Calculated properties

Task: estimate the HSE06 hybrid DFT result for a near-interfacial C_i defect in the SiO$_{2}$-on-4H-SiC(1$\bar{1}$00) structure (0.1 Å into the amorphous SiO2 from interface 1, bonded to 1 C + 1 O + 1 Si at charge +2, bonded to 1 C + 3 Si at charge -2) (remark: one site in one model; this method missed its lab check).
Answer: isotropic C-13 hyperfine coupling of the atom with the most spin (charge state +1) 108.8 MHz